Computed values

Compound; Case; Functional; Remark; Result
a-In–Ga–Zn–O with cation ratio In:Ga:Zn = 1:3:6; "O atom (neighbours Ga at 1.82 Å (which has 4 O), Ga at 1.83 Å (4 O), Zn at 2.17 Å (5 O); 2.45 Å from the defect) at interstitial H (charge -1; as H on metal; nearest metals Ga at 1.6 Å, Zn at 1.9 Å, Zn at 2.6 Å, Ga at 2.7 Å and Ga at 3.1 Å)"; LAK ΔSCF on r2SCAN geometries; "not checked against measurements; a learned potential made the glass; usually not the lowest form at this charge; without the cell's charged background, about 0.2 eV higher per unit of positive charge"; ΔBE(O 1s) relative to the O mean in the defect-free film -0.33 eV
a-In–Ga–Zn–O with cation ratio In:Ga:Zn = 2:2:1; "O atom (bonded to 2 In and 1 Ga; 2.49 Å from the defect) at interstitial H (charge -1; as H on metal; nearest metals In at 2.0 Å, Ga at 2.1 Å, In at 2.2 Å, Ga at 2.6 Å and Ga at 3.0 Å)"; DFT-r2SCAN; "not checked against measurements; a learned potential made the glass; usually not the lowest form at this charge; without the cell's charged background, about 0.2 eV higher per unit of positive charge; with the core hole its sign may differ"; "initial-state ΔBE(O 1s) vs. the O mean in the defect-free film -0.70 eV; initial-state ΔBE(O 1s) vs. the same atom without the defect -0.16 eV"